Compound, Space group, Functional, Average electron effective mass [m₀]
trigonal Hg2Pb2SSe3, "P3m1, trigonal", r²SCAN, 0.10
tetragonal Ga2S2Te, "I41md, tetragonal", r²SCAN, 0.43